Formula & Space group & System & Theory & Remark & Result \\
\hline
monoclinic HfO$_2$ & - & S$_\text{O}$-N$_\text{i}$ complex & HSE06 hybrid DFT & S_O–N_i(+3) can rearrange into a lower defect; S_O–N_i can rearrange into a lower defect; a level of S_O–N_i may be missing & net spin moment (charge +3) 0 μB \\
Hg-1212 (HgCu$_2$CaBa$_2$O$_6$) & - & (103) facet, O-terminated, with O and Ba beneath & r2SCAN meta-GGA & - & tensile surface stress averaged over directions 0.4 N/m \\
SnTa$_6$Sb & #200 & (100) facet, Ta-terminated, with Ta$_2$Sn beneath & r2SCAN meta-GGA & - & work function 3.63 eV \\
Ba$_3$Si$_2$B$_6$O$_{16}$ & #2 & - & r2SCAN with HSE06 band edges & only lower bounds & n type limit below conduction band 2.27 eV \\